Computed values

Co2IrNi3 (space group #12) by DFT (r2SCAN) -> atomic volume 11 Å^3/atom
CeNpRb2S6 (space group #225) by r2SCAN+rVV10 -> atomic volume 28 Å^3/atom